Calculated properties

[HSE06 on r²SCAN geometries] non-crystalline In–Ga–Zn oxide with [In]:[Ga]:[Zn] = 2:1:1, O atom (bonded to 1 In and 2 Ga; 2.84 Å from the defect) at interstitial H (charge -1; as a hydroxyl; nearest metals Ga at 2.4 Å, In at 2.7 Å, In at 2.7 Å, In at 2.8 Å and In at 2.8 Å) (remark: such values missed their lab check; a learned potential made the glass; metals trap two of the electrons, and in HSE06 such forms are almost never as stable as charge +1): ¹⁷O quadrupole coupling constant (C_Q) = 3.62 MHz
[CCSD(T)//PBE0-D3(BJ)] the gas-phase reaction TaCl5 + H2O → TaCl4(OH) + HCl (remark: not checked against measurements; the barrier from the reactants' complex may be much higher): one-step activation enthalpy at 298 K relative to the separated reactants = 6.6 kJ mol⁻¹
[ωB97M-V/SMD//B3LYP-D4] aqueous Si-N scission with F⁻ as the etching species (Si(CH3)(NH2)2-NHSiH3 cluster for SiCN), extra explicit waters: 3, etchant: 1 M, mechanism: associative (remark: this method missed its lab check; ωB97M-V's Si-N barriers are far below those from measured etch rates): contribution of the gas-phase electronic energy to Δ‡G at T = 25 °C = -10.2 kJ mol⁻¹, continuum solvation component of the Gibbs free energy barrier at 25 °C = 24.0 kJ mol⁻¹, zero-point energy contribution to the Gibbs free energy of activation at 25 °C = 11.1 kJ mol⁻¹, thermal enthalpy contribution to ΔG‡ at 25 °C = -9.4 kJ mol⁻¹, ΔG‡ − ΔH‡ at 25 °C (entropic term, −TΔS‡) = 75.9 kJ mol⁻¹
[HSE06 on r²SCAN+rVV10 geometries] vacuum-separated HfO2 (100) slab containing 6 cation layers and constructed from the monoclinic structure (space group P21/c), each face losing 1 O per 27 Å² and gaining 2 Cl for every O lost (remark: not checked against measurements): E_surf (mean of both faces, relative to the crystal and free HCl and H2O at 0 K) = 1.1 J/m^2, ΔE vs. bulk m-phase (P21/c) and free HCl and H2O at 0 K = 304.6 meV per cation, reaction energy relative to the bare film per O replaced by 2 Cl, consuming HCl and releasing H2O (negative if favorable) = -1.266 eV, absolute vacuum-level difference between the two surfaces = 0.00 eV, IP − IP_bare (each from the bulk valence band edge and averaged over both faces) = 0.69 eV